{"compound": "LaSbO₄", "space_group": "C2/c, no. 15", "method": "TM", "conduction-band effective mass [m₀]": 0.42}
{"compound": "SrGe4Se2S3", "space_group": "Immm", "method": "PBEsol", "remark": "doubtful", "conduction-band effective mass [m₀]": 0.12}
{"compound": "InGaAlBAs₄", "space_group": "I4̄, no. 82", "method": "PBEsol", "conduction-band effective mass [m₀]": 0.10}
{"compound": "Bi₄P₂S₃", "space_group": "P3̄m1, no. 164", "method": "LDA", "conduction-band effective mass [m₀]": 0.13}